Computed values

Crystal  Space group  System  Method  Surface energy σ [J/m2]
La2Ir4ZnGe3  P-4m2  (112) surface  r2SCAN  1.26